DFT results

According to HSE, the complex formed by an As dopant on a Si site and a F dopant on a C site in 4H-silicon carbide (4H polytype, charge +1, spin 1/2, on the hexagonal site of Si and the quasi-cubic site of C, about C1 symmetry, nucleus: Si with 4 C at 1.88 to 1.90 Å, 2.96 Å from the atom with the most spin) (remark: the isotropic part lacks core polarization) has an eigenvalue of A(²⁹Si) closest to zero of -24.9 MHz, a ²⁹Si hyperfine parameter A$_2$ (principal values ordered by magnitude) of -26.0 MHz and a largest-magnitude principal value of the ²⁹Si hyperfine tensor of -31.4 MHz. According to HSE, a substitutional S atom in silicon (charge +1, spin 1/2, about Td symmetry, nucleus: Si with 4 Si at 2.35 to 2.37 Å, 3.77 Å from the atom with the most spin, mean of 12 alike) (remark: the isotropic part lacks core polarization) has an eigenvalue of A(²⁹Si) closest to zero of -9.55 MHz, a ²⁹Si hyperfine parameter A$_2$ (principal values ordered by magnitude) of -10.2 MHz and a largest-magnitude principal value of the ²⁹Si hyperfine tensor of -11.8 MHz. At the HSE level, Al on Si's site next to P on Si's site in Si2N2O [Cmc21] (charge +1, spin 1/2, about C1 symmetry, nucleus: Si with 1 O at 1.61 Å and 3 N at 1.70 to 1.77 Å, 1.77 Å from the atom with the most spin) (remark: the isotropic part lacks core polarization) shows an eigenvalue of A(²⁹Si) closest to zero of 25.4 MHz, a ²⁹Si hyperfine parameter A$_2$ (principal values ordered by magnitude) of 25.9 MHz and a largest-magnitude principal value of the ²⁹Si hyperfine tensor of 26.1 MHz. At the HSE level, Re on Si's site in α-quartz SiO2 [P3221] (charge +1, spin 1, about C2 symmetry, nucleus: Si with 4 O at 1.59 to 1.66 Å, 3.24 Å from the atom with the most spin, mean of 2 alike) (remark: the isotropic part lacks core polarization) shows an eigenvalue of A(²⁹Si) closest to zero of -6.70 MHz, a ²⁹Si hyperfine parameter A$_2$ (principal values ordered by magnitude) of -7.08 MHz and a largest-magnitude principal value of the ²⁹Si hyperfine tensor of -9.97 MHz. At the HSE level, a Hg dopant on a Si site in zinc-blende Si$_{0.5}$Ge$_{0.5}$ (an ordered alloy, charge +1, spin 3/2, about Td symmetry, nucleus: Si with 4 Ge at 2.38 to 2.40 Å, 3.96 Å from the atom with the most spin, mean of 12 alike) (remark: the ground state is unsure; probably depends on the cell's size; sensitive to the k-mesh; the isotropic part lacks core polarization) shows an eigenvalue of A(²⁹Si) closest to zero of 1.87 MHz, a ²⁹Si hyperfine parameter A$_2$ (principal values ordered by magnitude) of 1.89 MHz and a largest-magnitude principal value of the ²⁹Si hyperfine tensor of -1.93 MHz.